Calculated properties

| formula | space group | system | method | remark | total spin magnetic moment of the cell [Bohr magnetons] | largest single-site spin moment (m_max) [Bohr magnetons] |
|---|---|---|---|---|---|---|
| Ba2La2NiTe2O12 | R-3 | neutral La-on-Te antisite, 38-atom cell | r²SCAN | - | 1 | 1.687 |
| AgCuHgSnTe4 | I-4, #82 | neutral tin vacancy (V_Sn), periodic cell with 32 atoms | GGA-PBEsol | doubtful: the moment doesn't fit the electron count, so bands are partly filled on this k-mesh | 0.744 | 0.061 |
| ZrFe2Si | Fm-3m, #225 | neutral iron-on-silicon antisite (Fe_Si), periodic cell with 32 atoms | OFR2 | doubtful: the moment doesn't fit the electron count, so bands are partly filled on this k-mesh | 4.972 | 3.055 |
| Be3ZnS3Se | R3m, #160 | antimony on the selenium site (Sb_Se), substituted fraction x = 1/4 | GGA-PBEsol | doubtful: the moment doesn't fit the electron count, so bands are partly filled on this k-mesh | 0.556 | 0.124 |